| Crystal | Space group | System | Method | Result |
|---|---|---|---|---|
| HfZrSi4C6 | Cm | - | LDA (VWN) | computed band-gap energy 0.4 eV |
| intermetallic Ti5Ru6 | Immm | -1% biaxial strain in the (100) plane | WC | D(E) averaged from about 0.4 eV below to about 0.4 eV above E_F 0.705 states/eV per atom |
| HfZrTi2Ni4Si4 | Cm | +0.8% uniaxial strain along [100] | v2-sregTM | D(E) averaged from about 0.4 eV below to about 0.4 eV above E_F 0.644 states/eV per atom |
| La8Pd2Se2S3O | C2/m | - | r²SCAN | minimum first-shell coordination distance d_min of Se 3.001 Å; first-shell Se bond distance (max.) 3.183 Å |
| NbCoNO | P4/nmm | - | PBEsol | D(E) averaged from about 0.2 eV below to about 0.2 eV above E_F 0.415 states/eV per atom |
| Sr2SeI2 | R-3m | on the lattice of Sr2TeI2 | r2SCAN+D3(BJ) | elastic tensor component C33 7.20 GPa; elastic tensor component C44 3.24 GPa; Voigt-Reuss-Hill Poisson ratio ν_VRH 0.172 |
| HfRh2P2 | P-3m1 | on the lattice of HfCo2P2 | LDA | D(E) averaged from about 0.2 eV below to about 0.2 eV above E_F 0.435 states/eV per atom |
| intermetallic TaCo4Al3 | P4/mmm | - | r²SCAN | volume per atom 12 Å3/atom |